Simulation summary

Calculations on W2TiMoTe8 (Pmm2) with r2SCAN+rVV10 yield a V/N of 26.2 Å³ per atom.

Calculations on BaAuSeF (P4/nmm) with vdW-DF3-opt1 yield a formation energy of -2.02 eV atom⁻¹.

With MACE-MPA-0 (machine-learned potential), we obtain for TiSiO4 (Cmmm) (remark: without LO-TO splitting) a highest optical phonon frequency at Γ of 833 cm⁻¹.

With r2SCAN, we obtain for SrSnTeO6 (P312) a hole effective mass (harmonic mean over directions) of 4.266 m₀, a shear modulus (VRH average) of 48.68 GPa, a VRH Young's modulus of 125.8 GPa, an elastic tensor component C11 of 230.1 GPa and an elastic tensor component C12 of 110.1 GPa.

With LDA, we obtain for magnesium lead sulfide (MgPbS2) (Pmc21) (remark: doubtful: it includes the strain energy of another functional's geometry) a formation energy of -0.93 eV atom⁻¹.

Experiment gives GaSe (phase not stated) a band gap of 2.09 eV (298 K). Calculations on gallium selenide (GaSe) (Pnnm) with MN12-SX yield a computed band gap of 1.95 eV.

With PBEsol, we obtain for sodium silver tantalum nitride (NaAgTa2N4) (P1) a computed band gap of 1.41 eV.

Calculations on cadmium fluoride (CdF2) (Pnma) (+3% biaxial strain in the (010) plane, other dimensions held) with BLYP (remark: doubtful) yield a hole effective mass (harmonic mean over directions) of 7.944 m₀.

With BEEF-vdW, we obtain for NaHTe (P21/m) (remark: without LO-TO splitting) a highest optical phonon frequency at Γ of 1987 cm⁻¹.

With r2SCAN, we obtain for barium gold silicide (BaAu2Si) (P63/mmc) a lowest zone-centre optic mode frequency (negative when imaginary) of 33.90 cm⁻¹.

Calculations on indium gallium aluminum arsenide (InGaAlAs3) (P3m1) with r2SCAN yield a hole effective mass (harmonic mean over directions) of 0.141 m₀.

With PBEsol, we obtain for sodium aluminum telluride (NaAlTe2) (P-3m1) a bulk modulus B0 of 38 GPa.